First-principles data

formula	symmetry	theory	remark	enthalpy of mixing ΔH_mix from the I4/mcm end members CoSi2 and RhSi2 [meV atom⁻¹]
CoRhSi4	I422	MS2	doubtful: it includes the strain energy of another functional's geometry	42.73